When one Ar atom in amorphous-phase InGaZnO₄ (at one cell's bottleneck, in a ring of 3 Ga, 1 In, 1 Zn and 5 O atoms, centred 1.09 Å from the nearest atom of the undisturbed glass, closest contact Ar to O 2.53 Å) is calculated with r2SCAN on r2SCAN+rVV10 geometries (remark: not checked against measurements; a learned potential made the glass; bonds of the glass change; a lower path may be missing; the top is approximate, as no saddle converged), the activation energy of permeability (peak of the lowest-barrier path across the glass, gas-phase reference) is 4.35 eV and the overall diffusion barrier along the optimal minimum-energy path (MEP) through the glass, referenced to the lowest-energy site is 2.72 eV.
We ran r2SCAN on r2SCAN+rVV10 geometries on one Ar atom in amorphous-phase Zr₂Al₂O₇ (at one cell's bottleneck, in a ring of 2 Al, 3 Zr and 5 O atoms, centred 1.29 Å from the nearest atom of the undisturbed glass, closest contact Ar to O 2.43 Å) (remark: not checked against measurements; a learned potential made the glass; bonds of the glass change; a lower path may be missing) and found that its activation energy of permeability (peak of the lowest-barrier path across the glass, gas-phase reference) is 6.00 eV and its overall diffusion barrier along the optimal minimum-energy path (MEP) through the glass, referenced to the lowest-energy site is 2.86 eV.
When one He atom in amorphous SiO_x (x = 1.5) in a supercell of composition Si₄₄O₆₆ is calculated with r2SCAN on r2SCAN+rVV10 geometries (remark: not checked against measurements; the glass is a bond-switching model), the median permeation activation energy EP (5 cells, maximum along the most favorable pathway through the glass, measured from the free gas) is 0.22 eV and the 5-cell median of the bottleneck energy on the easiest diffusion path through the glass, relative to the most stable site is 0.22 eV.
We ran rev-vdW-DF2 on r2SCAN+rVV10 geometries on one H2O molecule in amorphous Hf2Si2O5N2 (at one cell's bottleneck, in a ring of 2 Hf, 4 Si, 1 N and 5 O atoms, centred 1.72 Å from the nearest atom of the undisturbed glass, closest contact H to O 1.38 Å) (remark: not checked against measurements; a learned potential made the glass; for the intact gas, which may also react with the glass) and found that its activation energy of permeability (peak of the lowest-barrier path across the glass, gas-phase reference) is 1.21 eV and its overall diffusion barrier along the optimal minimum-energy path (MEP) through the glass, referenced to the lowest-energy site is 1.98 eV.
We ran r2SCAN+rVV10 on one NH3 molecule in SiN:H (Si-rich, amorphous, H content 13 at.%, model Si₅₂N₅₆H₁₆) (at one cell's bottleneck, in a ring of 10 Si and 6 N atoms, centred 1.33 Å from the nearest atom of the undisturbed glass, closest contact H to H 1.65 Å) (remark: not checked against measurements; the glass is a bond-switching model; for the intact gas, which may also react with the glass; a lower path may be missing) and found that its activation energy of permeability (peak of the lowest-barrier path across the glass, gas-phase reference) is 1.80 eV, its overall diffusion barrier along the optimal minimum-energy path (MEP) through the glass, referenced to the lowest-energy site is 2.28 eV and its ZPE correction to the activation energy of permeation is 0.15 eV.
When one Xe atom in amorphous-phase GeS₂ (bottleneck of one cell, d(center–nearest atom) = 2.59 Å in the unperturbed host, guest–host d_min = 3.30 Å for Xe···S) is calculated with PBE0-D3(BJ) on r2SCAN+rVV10 geometries (remark: not checked against measurements; a learned potential made the glass; the top is approximate, as no saddle converged), the activation energy of permeability (peak of the lowest-barrier path across the glass, gas-phase reference) is 0.60 eV and the overall diffusion barrier along the optimal minimum-energy path (MEP) through the glass, referenced to the lowest-energy site is 0.76 eV.
When one Ar atom in amorphous-phase WO₃ (bottleneck of one cell, d(center–nearest atom) = 2.92 Å in the unperturbed host, guest–host d_min = 2.99 Å for Ar···O) is calculated with r2SCAN+rVV10 (remark: not checked against measurements; a learned potential made the glass; its cells are open ones, with large voids), the activation energy of permeability (peak of the lowest-barrier path across the glass, gas-phase reference) is -0.09 eV, the overall diffusion barrier along the optimal minimum-energy path (MEP) through the glass, referenced to the lowest-energy site is 0.17 eV and the ZPE correction to the activation energy of permeation is 0.01 eV.
We ran rev-vdW-DF2 on r2SCAN+rVV10 geometries on one He atom in amorphous-phase GeSe (bottleneck of one cell, d(center–nearest atom) = 2.15 Å in the unperturbed host, guest–host d_min = 2.60 Å for He···Se) (remark: not checked against measurements; a learned potential made the glass) and found that its activation energy of permeability (peak of the lowest-barrier path across the glass, gas-phase reference) is 0.66 eV and its overall diffusion barrier along the optimal minimum-energy path (MEP) through the glass, referenced to the lowest-energy site is 0.68 eV.
We ran r2SCAN+rVV10 on one triplet O2 molecule in amorphous-phase GeSe₂ (bottleneck of one cell, d(center–nearest atom) = 2.06 Å in the unperturbed host, guest–host d_min = 2.94 Å for O···Se) (remark: not checked against measurements; a learned potential made the glass; the search can miss sites where the gas takes an electron or reacts) and found that its activation energy of permeability (peak of the lowest-barrier path across the glass, gas-phase reference) is 0.43 eV, its overall diffusion barrier along the optimal minimum-energy path (MEP) through the glass, referenced to the lowest-energy site is 0.67 eV and its ZPE correction to the activation energy of permeation is 0.03 eV.
We ran PBE0-D3(BJ) on r2SCAN+rVV10 geometries on one N2 molecule in amorphous-phase ZrSiO₄ (at one cell's bottleneck, in a ring of 3 Zr, 4 Si and 7 O atoms, centred 1.59 Å from the nearest atom of the undisturbed glass, closest contact N to O 2.41 Å) (remark: not checked against measurements; a learned potential made the glass) and found that its activation energy of permeability (peak of the lowest-barrier path across the glass, gas-phase reference) is 2.56 eV and its overall diffusion barrier along the optimal minimum-energy path (MEP) through the glass, referenced to the lowest-energy site is 2.73 eV.
We ran PBE0-D3(BJ) on r2SCAN+rVV10 geometries on one triplet O2 molecule in amorphous-phase CaMgSi₂O₆ (at one cell's bottleneck, in a ring of 1 Ca, 5 Si and 6 O atoms, centred 1.24 Å from the nearest atom of the undisturbed glass, closest contact O to Ca 2.34 Å) (remark: not checked against measurements; a learned potential made the glass; bonds of the glass change; the search can miss sites where the gas takes an electron or reacts; a lower path may be missing) and found that its activation energy of permeability (peak of the lowest-barrier path across the glass, gas-phase reference) is 2.65 eV and its overall diffusion barrier along the optimal minimum-energy path (MEP) through the glass, referenced to the lowest-energy site is 2.16 eV.
When one NO molecule in porous organosilicate glass (SiCOH) with two methyl groups to three Si (modelled as Si27C18O45H54) (at one cell's bottleneck, centred 2.99 Å from the nearest atom of the undisturbed glass, closest contact N to H 2.86 Å) is calculated with r2SCAN+rVV10 (remark: not checked against measurements; the glass is a bond-switching model; the search can miss sites where the gas takes an electron or reacts; a lower path may be missing; the top is approximate, as no saddle converged), the activation energy of permeability (peak of the lowest-barrier path across the glass, gas-phase reference) is -0.12 eV, the overall diffusion barrier along the optimal minimum-energy path (MEP) through the glass, referenced to the lowest-energy site is 0.14 eV and the ZPE correction to the activation energy of permeation is 0.01 eV.
We ran PBE0-D3(BJ) on r2SCAN+rVV10 geometries on one triplet O2 molecule in amorphous-phase Nb₂O₅ (one amorphous cell, at the diffusion path's bottleneck, nearest atom 1.9 Å from its center in the gas-free matrix, minimum penetrant–matrix distance O–O 2.32 Å) (remark: not checked against measurements; a learned potential made the glass; the search can miss sites where the gas takes an electron or reacts; what the saddle joins is unconfirmed; the top is approximate, as no saddle converged) and found that its activation energy of permeability (peak of the lowest-barrier path across the glass, gas-phase reference) is 2.53 eV and its overall diffusion barrier along the optimal minimum-energy path (MEP) through the glass, referenced to the lowest-energy site is 2.44 eV.
When one Xe atom in bond-switch-generated a-SiO₂ of normal density (at one cell's bottleneck, in a ring of 7 Si and 7 O atoms, centred 2.25 Å from the nearest atom of the undisturbed glass, closest contact Xe to O 2.77 Å) is calculated with rev-vdW-DF2 on r2SCAN+rVV10 geometries (remark: not checked against measurements; the glass is a bond-switching model), the activation energy of permeability (peak of the lowest-barrier path across the glass, gas-phase reference) is 2.52 eV and the overall diffusion barrier along the optimal minimum-energy path (MEP) through the glass, referenced to the lowest-energy site is 2.39 eV.
We ran r2SCAN+rVV10 on one Kr atom in amorphous-phase SnO₂ (at one cell's bottleneck, in a ring of 5 Sn and 5 O atoms, centred 1.64 Å from the nearest atom of the undisturbed glass, closest contact Kr to O 2.59 Å) (remark: not checked against measurements; a learned potential made the glass; bonds of the glass change) and found that its activation energy of permeability (peak of the lowest-barrier path across the glass, gas-phase reference) is 4.69 eV, its overall diffusion barrier along the optimal minimum-energy path (MEP) through the glass, referenced to the lowest-energy site is 3.13 eV and its ZPE correction to the activation energy of permeation is 0.03 eV.
We ran r2SCAN on r2SCAN+rVV10 geometries on one Kr atom in amorphous-phase HfAl₂O₅ (remark: not checked against measurements; a learned potential made the glass; in some cells one of the path's saddles is unconfirmed, so the barrier may be too low, or a lower path may be missing) and found that its median permeation activation energy EP (5 cells, maximum along the most favorable pathway through the glass, measured from the free gas) is 7.00 eV.